Simulation summary

Within DFT-HSE06, In4BAs5 [R3m] (remark: doubtful: it includes the strain energy of another functional's geometry) is found to have a ΔEf of -0.07 eV atom⁻¹. Within RPA@r2SCAN, AlBNAs [Pmm2] is found to have a ΔEf of -0.24 eV atom⁻¹. Zr3PtGa5 [P-62m] was studied in DFT-HSE06 (remark: doubtful: it includes the strain energy of another functional's geometry), where its ΔEf equals -0.77 eV atom⁻¹. Within r2SCAN+SOC, GaAlPSb [I2₁2₁2₁] is found to have a ΔEf of -0.36 eV atom⁻¹. Rb2Pb2S3 [C2/m] was studied in DFT-PBEsol, where its ΔEf equals -0.76 eV atom⁻¹. Within DFT-PBEsol, CaSiN₂ [I4̄2d] is found to have a ΔEf of -1.36 eV atom⁻¹. MgHgPb₂P₄ [I4̄] was studied in PET-OMAD-S (machine-learned potential), where its ΔEf equals 0.10 eV atom⁻¹. Sr2CaTe3 [P-3m1] was studied in SCAN, where its ΔEf equals -1.92 eV atom⁻¹. Within DFT (LDA), NbW2MoB4 [Amm2] is found to have a ΔEf of -0.58 eV atom⁻¹. Within PET-OMat-S (machine-learned potential), NiAl7 [Fm-3m] is found to have a ΔEf of -0.09 eV atom⁻¹. Within DFT-PBEsol, GaSiCN [P3m1] is found to have a ΔEf of -0.48 eV atom⁻¹. Ca₂Os₂SiGeC [Cm] was studied in SCAN+rVV10, where its ΔEf equals -0.52 eV atom⁻¹.